Compound  Symmetry  System  Theory  Remark  Result
ordered SnS1.2Se0.8  P3m1  neutral S antisite on the Se site (site 2 of 4), 45-atom host supercell, chemical potentials taken from the elemental phases  r2SCAN+D3(BJ)  -  E_f -0.29 eV
Rh5Cu  C2/m  (010) surface, 5.6 Å film  HSE  doubtful: it includes the strain energy of another functional's geometry  E_surf 2.35 J m⁻²
Ba2LaNbO6  C2/m  Pb replacing Nb, 1 out of 4  r2SCAN+rVV10  -  total spin magnetic moment of the cell 1 Bohr magnetons; maximum local spin moment 0.146 Bohr magnetons
yttrium hexaboride  Pm-3m  vanadium replacing Y, 1 out of 8  GGA-PBEsol  -  density of states within about 0.4 eV of the Fermi energy 0.139 states/eV per atom; spin polarisation of the electronic states near the Fermi level 3.33 %; total spin magnetic moment of the cell 2.86 Bohr magnetons; maximum local spin moment 2.142 Bohr magnetons
Ga5Al3N4P4  R3m  C substituting for N (site 2 of 4), 1 in 12  GGA-PBEsol  doubtful  total spin magnetic moment of the cell 0.359 Bohr magnetons; maximum local spin moment 0.055 Bohr magnetons
NiSnSb  Pmn21  -  GGA-PBEsol  -  cell volume per atom 20.3 A^3/atom
CaS4Sn2  Ama2  -  HSE  -  lattice parameter a 9.649 angstrom; unit-cell parameter b 10.16 angstrom; unit-cell parameter c 7.352 angstrom
ordered InP0.5Sb0.5  P-3m1  (10-10)-oriented surface, film 3.4 angstroms in thickness  GGA-PBEsol  -  calculated energy gap 0.00 eV
YSc2RhAl3Si2  Amm2  -  GGA-PBEsol  -  density of states within about 0.4 eV of the Fermi energy 0.344 states/eV per atom
AgAl3Ti  R3m  neutral native Al interstitial, 35-atom supercell  vdW-DF-cx  -  density of states within about 0.4 eV of the Fermi energy 0.473 states/eV per atom
CoRhSnTi  F-43m  (110)-oriented surface, film 4.4 angstroms in thickness  rVV10  not the ground state  E_vac − EF 4.30 eV
FeK2O4Tl  I-4  Pb replacing Fe, 1 out of 4  BLYP  not the ground state  total spin magnetic moment of the cell 14 Bohr magnetons; maximum local spin moment 3.801 Bohr magnetons
Sc3Cu6Ga5  C2/m  neutral Ga-on-Sc antisite (17-fold site), 28-atom cell, from the pure elements  PET-OMAD-S (machine-learned potential)  -  E_f 2.36 eV
GaLa2Ni2  P4/mbm  -  r2SCAN+rVV10  -  heat of formation -0.41 eV atom⁻¹
CaMg2LaAg4  R-3m  neutral Ca vacancy, 32-atom cell, from the pure elements  r²SCAN  -  E_f 1.26 eV
ordered BaS0.25Se0.75  R-3m  neutral vacancy on the Se sublattice (site 2 of 2), 32-atom supercell  r²SCAN  -  mean radial displacement of the defect's first coordination shell (positive outward) 0.075 angstrom; largest displacement magnitude among host-lattice atoms 0.078 angstrom